DFT results

Task: estimate the HSE06-D3(BJ)//r2SCAN+rVV10 with a ωB97M-V cluster correction result for the etch step (*O)2(*S)SiF + CH3F(g) → (*O)2SiF2 + *S(CH3) (CH3F breaking the Si-S back bond; S in place of one of the site's O neighbours) on low-cristobalite SiO$_2$(101) carrying 4.9 single silanol (≡Si–OH) sites per nm² (1.63 nm² surface cell) (remark: not checked against measurements).
Answer: ΔE$_{ads}$ prior to reaction (< 0 when bound) -0.38 eV

Task: estimate the HSE06-D3(BJ)//r2SCAN+rVV10 result for the etch step (*Si)2SiCl2 + Cl(g) → (*Si)SiCl3 + *Si• (Cl• breaking the Si-Si back bond; once the site has reacted with 1 HCl) on dimer-reconstructed Si(100)-(2×1) surface with each dimer atom capped by one H (1.18 nm² surface cell) (remark: not checked against measurements; its electronic state is in doubt; the radical is already chemically bound; without the halogen atom's spin-orbit coupling).
Answer: ΔE$_{ads}$ before reaction (negative if bound) -1.10 eV